[PBEsol on r2SCAN+rVV10 geometries] anatase TiO2 co-doped with 1 La and 1 Sb on Ti sites per 16 formula units, lowest in energy of the arrangements tried, cell shape and volume relaxed, space group P1, parent anatase cell axes with a ≤ b (remark: this method missed its lab check; functionals give different space groups): optical permittivity along a = 6.20, optical permittivity along b = 6.25, optical permittivity along c = 5.71